Within r2SCAN+rVV10 with HSE06 band edges, Cr replacing Si in orthorhombic SiS₂ is found to have a PL FWHM (300 K, electron capture, initial charge 0) of 0.31 eV.